{"compound": "Pa2SnSb3", "space_group": "P-4m2", "method": "r²SCAN", "modulus of rigidity (G) [GPa]": 47, "E [GPa]": 120}
{"compound": "Zr6As2O", "space_group": "C2/m", "method": "r²SCAN", "modulus of rigidity (G) [GPa]": 67, "E [GPa]": 174}
{"compound": "La6Mg23Sb", "space_group": "Fm-3m", "method": "r²SCAN", "modulus of rigidity (G) [GPa]": 23, "E [GPa]": 58}
{"compound": "Nb2MoCr", "space_group": "Immm", "method": "r²SCAN", "modulus of rigidity (G) [GPa]": 68, "E [GPa]": 177}
{"compound": "rhombohedral Li₂MoBr₆", "space_group": "R-3, #148", "method": "r2SCAN+rVV10", "modulus of rigidity (G) [GPa]": 11, "E [GPa]": 27}
{"compound": "Hf10In3Sb3", "space_group": "Fmm2", "method": "r2SCAN+rVV10", "modulus of rigidity (G) [GPa]": 62, "E [GPa]": 159}
{"compound": "Sr2LaFe3O9", "space_group": "P-3m1", "method": "r²SCAN", "modulus of rigidity (G) [GPa]": 96, "E [GPa]": 245}
{"compound": "Sr4Ca3Co4Sn(PO4)8", "space_group": "P1", "method": "r2SCAN+U", "modulus of rigidity (G) [GPa]": 27, "E [GPa]": 73}